O$_6$PtSr$_3$ in R-3 / DFT (r2SCAN) / formation energy from the elements: -2.05 eV/atom
F$_{12}$Sb$_2$Sr in P-1 / r2SCAN+rVV10 / formation energy from the elements: -2.91 eV/atom